DFT results

YFe3CoB4 (space group P21/m); r²SCAN; maximum atomic magnetic moment μ_max 1.69 Bohr magnetons; spontaneous magnetization 0.33 T; magnitude of the spin polarisation P at the Fermi energy 10 %
CrBr2 (space group C2/m); r²SCAN+U+rVV10; maximum atomic magnetic moment μ_max 3.56 Bohr magnetons; spontaneous magnetization 0.00 T; energy advantage of parallel spin alignment over the best alternative arrangement -10 meV per magnetic atom